First-principles data

[revPBE] Sr4Al3GaSi4H4 (P3m1) (remark: doubtful: it includes the strain energy of another functional's geometry): E_mix (ref. SrAlSiH and SrGaSiH, both P3m1) = 0.647 meV per atom
[DFT-LDA] Sr2AlGaSi2H2 (Pm) (remark: doubtful: it includes the strain energy of another functional's geometry): E_mix (ref. SrAlSiH and SrGaSiH, both P3m1) = 1.910 meV per atom